First-principles data

| Compound | Space group | System | Theory | Remark | Result | lab value |
|---|---|---|---|---|---|---|
| Eu1 Hf1 K1 Nb1 O6 | #131 | - | PBEsol | - | maximum local spin moment 6.721 μ_B; total energy with respect to the F-43m-ordered phase 5.628 meV per atom | - |
| Bi1 Lu2 Mn2 O7 | #36 | - | r2SCAN | - | maximum local spin moment 4.130 μ_B | - |
| Cs3 F9 Fe2 Zn1 | #194 | - | r2SCAN | - | maximum local spin moment 3.690 μ_B | - |
| Ba2 Nb1 O6 V1 | #123 | +1.5% strain along the [001] axis, no transverse cell relaxation | PBEsol | doubtful | maximum local spin moment 1.426 μ_B | - |
| NdS | Fm-3m | - | HSE06 | - | maximum local spin moment 3.042 μ_B | - |
| F6 K1 Ni1 Tl1 | #74 | - | PBE+U | - | maximum local spin moment 1.830 μ_B | - |
| Bi1 Mn2 O6 Sc1 | #146 | - | PBE | - | maximum local spin moment 4.230 μ_B | - |
| PdMn2O4 | Pbam | - | r2SCAN | - | maximum local spin moment 4.440 μ_B | - |
| NiO | R-3m | +3% biaxial strain in the (0001) plane, other dimensions held | AM05 | - | maximum local spin moment 1.294 μ_B | unstrained NiO (rhombohedral, R-3m): ordered moment = 2 μB (for Ni, neutron diffraction) |
| Cr5 Li4 O16 Ti3 | #8 | - | r2SCAN | - | maximum local spin moment 2.910 μ_B | - |
| Cr1 Na1 Se2 | #166 | [0001], [1-100] shear strain component = +4.5% | LDA | - | maximum local spin moment 3.137 μ_B; E_strain 4.111 meV per atom; tangential stress 1.530 GPa | unstrained Cr1 Na1 Se2 (R-3m): ordered moment = 2.36 μB (for Cr, powder neutron diffraction) |
| Cs1 Fe1 Mo2 O8 | #164 | - | WC | - | maximum local spin moment 3.954 μ_B | - |